Calculated properties

HSE06 run on ordered InP0.5Sb0.5 [P-1], As incorporated on the P sublattice (6-fold site), substituted fraction x = 1/9 finished: substitution energy = -0.2 eV
PET-OMat-S (machine-learned potential) run on InGa4N4Sb [Imm2] finished: Debye temperature (elastic) = 426.6 K
HSE06 run on InGa2As2Sb [I-4m2] finished: theoretical lowest direct band-gap energy E_dir = 0.430 eV, direction-averaged hole mass mh (harmonic mean) = 0.074 m0
HSE06 run on RuRhCoAl3 [P4mm], Ge incorporated on the Al sublattice (next to 4 Rh and 4 Ru), substituted fraction x = 1/12 finished: substitution energy = 0.8 eV
WC run on body-centered cubic elemental sodium (111), slab thickness = 4.8 Å (remark: doubtful: it includes the strain energy of another functional's geometry) finished: surface energy γ = 0.3 J/m²; vs lab value: Na (Im-3m): mean surface energy = 0.28 J/m²
HSE06 run on MgIn2GeO6 [R3], neutral In vacancy (site 2 of 2), 40-atom cell finished: theoretical largest energy gap near the Fermi level = 1.982 eV, theoretical electronic gap between occupied and empty levels = 1.168 eV, total magnetic moment per cell = 3 μB, largest on-site spin moment = 0.750 μB
PBEsol run on ordered Ba0.5Ca0.5SrZnBi2 [Cm] finished: energy of mixing ΔE_mix (reference states: BaSrZnBi2 and CaSrZnBi2, both in space group Cmc21) = 2.954 meV/atom
v2-sregTM run on Ta2WMn, (100) film, about 9 Å thick ({110} on the underlying cubic axes), with Re for the outermost Mn finished: N(E) within ~0.2 eV of EF = 0.741 states/eV per atom
HISS+SOC run on ZnGa4As4S (11-20) [R3m], slab thickness = 4.0 Å finished: IP = 6.0 eV
HSE06 run on rhombohedral BFO [R3c], Mn incorporated on the Bi sublattice, substituted fraction x = 1/6 finished: theoretical largest energy gap near the Fermi level = 1.764 eV, theoretical electronic gap between occupied and empty levels = 0.000 eV, total magnetic moment per cell = 4 μB, largest on-site spin moment = 4.138 μB
r²SCAN run on WNi3Ru [Cm] finished: crystallographic density Dx = 12.58 g/cm3, average nearest-neighbour interatomic distance = 2.536 Å, lattice parameter a = 8.212 Å, unit-cell parameter b = 3.608 Å, unit-cell edge length c = 5.775 Å, interaxial angle β in the conventional cell = 134.7 deg
PBEsol run on SbNO [Cc] finished: direction-averaged hole mass mh (harmonic mean) = 2.485 m0, G_VRH = 9.24 GPa, Hill Young's modulus EH = 23.91 GPa, Poisson's ratio νH in the Hill approximation = 0.293, vL (polycrystal) = 2.750 km/s, vt (polycrystal) = 1.487 km/s
PBEsol run on carborundum (SiC) [P3m1], Rh incorporated on the Si sublattice (site 5 of 5), substituted fraction x = 1/20 (remark: doubtful) finished: total magnetic moment per cell = 0.260 μB, largest on-site spin moment = 0.097 μB
r2SCAN+D3(BJ) run on SnHgSe2 [R3m], freestanding sheet, 2L finished: average nearest-neighbour interatomic distance = 2.674 Å, out-of-plane distance between the outermost atoms = 13.10 Å, average layer-to-layer distance = 8.038 Å
PBEsol run on BaCaCdPAs (100) [Cmc21], slab thickness = 6.5 Å finished: theoretical band gap = 0.4 eV
SCAN+rVV10 run on AuAsTe (100) [C2/m], slab thickness = 11.5 Å (remark: doubtful) finished: WF = 4.5 eV
HSE06 run on La5NS4 (11-20) [R-3m], slab thickness = 6.0 Å finished: N(E) within ~0.2 eV of EF = 0.402 states/eV per atom
HSE12s run on Ta2Mo5 [R-3m], (10-11) surface, 11.4 Å film finished: N(E) within ~0.2 eV of EF = 0.618 states/eV per atom
MACE-MPA-0 (machine-learned potential) run on Sc5IrIn4 [P4/mmm] finished: mean atomic volume = 22 Å3/atom
r²SCAN run on molybdenum monophosphide (MoP) [P3m1], Zr incorporated on the Mo sublattice, substituted fraction x = 1/18 finished: lattice parameter a = 3.251 Å, unit-cell edge length c = 3.196 Å, average bond length at the dopant site (6 nearest neighbors) = 2.536 Å, volume change per atom = 1.443 %
HISS run on HfRuFeGa (110) [F-43m], slab thickness = 8.6 Å finished: N(E) within ~0.2 eV of EF = 0.303 states/eV per atom, spin polarisation of the electronic states near the Fermi level = -16.02 %, largest on-site spin moment = 3.027 μB
WC run on calcium zirconium hexafluoride (CaZrF6) [Cmme], neutral vacant Ca site, supercell size: 32 atoms finished: theoretical largest energy gap near the Fermi level = 5.486 eV, theoretical electronic gap between occupied and empty levels = 0.493 eV
GLLB-SC run on Mg2HgSe2Te [Cmc21] (remark: doubtful) finished: average electron effective mass = 0.21 m0
r²SCAN run on PdNiF6 [R-3] finished: largest on-site spin moment = 1.703 μB
MGGAC run on LiSb3O8 [P21/c], Pd incorporated on the Li sublattice, substituted fraction x = 1/4 (remark: doubtful: the moment doesn't fit the electron count, so bands are partly filled on this k-mesh) finished: total magnetic moment per cell = 1.935 μB, largest on-site spin moment = 1.552 μB
PBEsol run on V4AuCuC2 (11-20) [P-6m2], slab thickness = 7.2 Å finished: surface energy γ = 2.9 J/m²
r²SCAN run on LiAlTe2 [I-42d], Ga substituting for Al, 1 in 16 finished: lattice parameter a = 6.389 Å, unit-cell edge length c = 11.83 Å, average bond length at the dopant site (4 nearest neighbors) = 2.635 Å, volume change per atom = -0.011 %
SCAN run on ZnPSeS2, neutral Se-on-S antisite in a sheet, supercell size: 30 atoms finished: E_vac − E_CBM = 3.7 eV
vdW-DF3-opt2 run on BaSnNb2O8 [C2/m], (100) surface, 4.5 Å film finished: E_vac − E_CBM = 4.4 eV
PBEsol run on HgZn2SSe2 (010) [Imm2], slab thickness = 4.0 Å finished: IP = 5.4 eV
rev-vdW-DF2 run on ordered W0.75Mo0.25S1.5Te0.5 [P-6m2] finished: lattice parameter a = 3.254 Å, unit-cell edge length c = 25.69 Å
r²SCAN run on MgSc2Hf [P4/mmm] finished: N(E) within ~0.2 eV of EF = 0.917 states/eV per atom, ⟨vF⟩ = 2.472 10⁵ m/s